Computed values

| Formula | Space group | Method | Result |
|---|---|---|---|
| HfN<sub>3</sub>Y<sub>2</sub> | Immm | DFT-r2SCAN | yttrium 4d density of states at the Fermi energy per eV per yttrium atom 0.26; hafnium 5d density of states at the Fermi energy per eV per hafnium atom 0.31; nitrogen 2p density of states at the Fermi energy per eV per nitrogen atom 0.063 |
| Ag<sub>2</sub>AuBr<sub>6</sub> | P2<sub>1</sub>/c | r2SCAN+rVV10 | silver 4d density of states at the Fermi energy per eV per silver atom 0.41; gold 5d density of states at the Fermi energy per eV per gold atom 0.042; bromine 4p density of states at the Fermi energy per eV per bromine atom 0.32 |
| CrNb<sub>2</sub>Si<sub>2</sub> | P4/mbm | DFT-r2SCAN | niobium 4d density of states at the Fermi energy per eV per niobium atom 0.65; chromium 3d density of states at the Fermi energy per eV per chromium atom 0.65; silicon 3p density of states at the Fermi energy per eV per silicon atom 0.047 |
| AlEu<sub>2</sub>O<sub>6</sub>Ti | P2<sub>1</sub>/c | DFT-r2SCAN | europium 5d density of states at the Fermi energy per eV per europium atom 0.027; europium 4f density of states at the Fermi energy per eV per europium atom 4.69; aluminum 3p density of states at the Fermi energy per eV per aluminum atom 0.002; titanium 3d density of states at the Fermi energy per eV per titanium atom 0.061; oxygen 2p density of states at the Fermi energy per eV per oxygen atom 0.073 |
| Sr2LaAl2Sb4 | C2/m | r2SCAN+rVV10 | strontium 4d density of states at the Fermi energy per eV per strontium atom 0.39; lanthanum 5d density of states at the Fermi energy per eV per lanthanum atom 1.08; lanthanum 4f density of states at the Fermi energy per eV per lanthanum atom 0.075; aluminum 3p density of states at the Fermi energy per eV per aluminum atom 0.21; antimony 5s density of states at the Fermi energy per eV per antimony atom 0.015; antimony 5p density of states at the Fermi energy per eV per antimony atom 0.10 |
| V5NiPt4 | P4/mmm | DFT-r2SCAN | vanadium 3d density of states at the Fermi energy per eV per vanadium atom 0.96; nickel 3d density of states at the Fermi energy per eV per nickel atom 0.69; platinum 5d density of states at the Fermi energy per eV per platinum atom 0.19 |
| Nb<sub>3</sub>Ru<sub>2</sub>Ta<sub>3</sub> | Immm | DFT-r2SCAN | tantalum 5d density of states at the Fermi energy per eV per tantalum atom 0.35; niobium 4d density of states at the Fermi energy per eV per niobium atom 0.37; ruthenium 4d density of states at the Fermi energy per eV per ruthenium atom 0.35 |
| NpPuS<sub>3</sub> | Pnma | DFT-r2SCAN | neptunium 6d density of states at the Fermi energy per eV per neptunium atom 0.008; neptunium 5f density of states at the Fermi energy per eV per neptunium atom 0.15; plutonium 6d density of states at the Fermi energy per eV per plutonium atom 0.008; plutonium 5f density of states at the Fermi energy per eV per plutonium atom 0.076; sulfur 3p density of states at the Fermi energy per eV per sulfur atom 0.017 |
| Sc5NiRh4 | P4/mmm | DFT-r2SCAN | scandium 3d density of states at the Fermi energy per eV per scandium atom 0.31; nickel 3d density of states at the Fermi energy per eV per nickel atom 0.59; rhodium 4d density of states at the Fermi energy per eV per rhodium atom 0.29 |
| In<sub>3</sub>Ir | Pnma | DFT-r2SCAN | iridium 5d density of states at the Fermi energy per eV per iridium atom 0.41; indium 5s density of states at the Fermi energy per eV per indium atom 0.064; indium 5p density of states at the Fermi energy per eV per indium atom 0.26 |
| Y5Si2B8 | P4/mbm | DFT-r2SCAN | yttrium 4d density of states at the Fermi energy per eV per yttrium atom 0.52; silicon 3p density of states at the Fermi energy per eV per silicon atom 0.16; boron 2p density of states at the Fermi energy per eV per boron atom 0.15 |
| Ba2LaCu4O8 | Cmmm | DFT-r2SCAN | barium 5d density of states at the Fermi energy per eV per barium atom 0.011; lanthanum 5d density of states at the Fermi energy per eV per lanthanum atom 0.005; lanthanum 4f density of states at the Fermi energy per eV per lanthanum atom 0.005; copper 3d density of states at the Fermi energy per eV per copper atom 0.23; oxygen 2p density of states at the Fermi energy per eV per oxygen atom 0.12 |
| Ta<sub>3</sub>Ti<sub>2</sub>W<sub>2</sub> | C2/m | DFT-r2SCAN | titanium 3d density of states at the Fermi energy per eV per titanium atom 1.38; tantalum 5d density of states at the Fermi energy per eV per tantalum atom 0.94; tungsten 5d density of states at the Fermi energy per eV per tungsten atom 0.62 |
| HfPtAu | P4/nmm | DFT-r2SCAN | hafnium 5d density of states at the Fermi energy per eV per hafnium atom 0.41; platinum 5d density of states at the Fermi energy per eV per platinum atom 0.11; gold 5d density of states at the Fermi energy per eV per gold atom 0.030 |
| La8AsP3Te4 | R-3m | r2SCAN+rVV10 | tellurium 5p density of states at the Fermi energy per eV per tellurium atom 0.075 |
| Mg3ZrIr4 | P4/mmm | DFT-r2SCAN | zirconium 4d density of states at the Fermi energy per eV per zirconium atom 0.33; iridium 5d density of states at the Fermi energy per eV per iridium atom 0.32 |